Simulation summary

1. α-quartz SiO2 [P3221], Mg on Si's site next to a vacancy of O, charge -1, spin 1/2, about C1 symmetry, nucleus: O with 2 Si at 1.61 to 1.62 Å, 1.62 Å from the atom with the most spin: DD-PBE0 on HSE06 geometries isotropic part of the ¹⁷O hyperfine tensor -46.7 MHz, axial component of the ¹⁷O hyperfine tensor, (A∥ − A_iso)/2 -12.5 MHz, ¹⁷O quadrupolar coupling constant C_Q -5.28 MHz, atomic spin population (Voronoi partitioning) 0.073 electrons